When cubic Y4SrBaO8 (space group F-43m, No. 216) is calculated with SevenNet-l3i5 (machine-learned potential), the GH is 35.19 GPa, the Young's modulus (Voigt–Reuss–Hill average) is 94.94 GPa, the highest phonon frequency at q = 0 for the cell used in the calculation is 544.3 cm-1, the mixing energy relative to BaY2O4 and SrY2O4 in the Fd-3m structure is 3.808 meV per atom, the ν (Hill average) is 0.349 and the longitudinal sound velocity vl (polycrystalline) is 5.647 km s⁻¹.
We ran HSE06 on Sc2S (space group P63/mmc) (on the lattice of Sc2Se) and found that its computed band gap is 0.0 eV.
We ran r2SCAN on orthorhombic GaRuMg (space group Pmmm, No. 47) and found that its cell parameter a is 2.953 Å, its cell parameter along the b axis is 4.022 Å, its c-axis length is 4.559 Å, its crystal density is 5.984 g/cc and its average distance from each atom to its closest neighbor is 2.568 Å.
When La5In (space group P4/mmm) is calculated with PBEsol, the minimum optical phonon frequency ω_min at the Γ point (imaginary modes negative) is 38.88 cm-1.